First-principles data

Compound & System & Functional & Remark & Solution energy (taking up bixbyite Dy2O3 and giving off monoclinic HfO2) [eV per Dy] \\
\hline
Pca2_1 HfO$_{2}$ (001) slab in vacuum (6 cation layers) & polar along c, 1×2 in-plane supercell, 2 ion pairs adsorbed (OH⁻ on the positive side, H⁺ on the negative side), 2 substitutional dysprosium on hafnium sites and 1 oxygen vacancy per 52 Å² supercell, dopants in the cation plane nearest the positive polar surface & one-shot HSE06 on r²SCAN+rVV10 orbitals and geometries & not checked against measurements; includes a lasting rearrangement of the host & -0.278 \\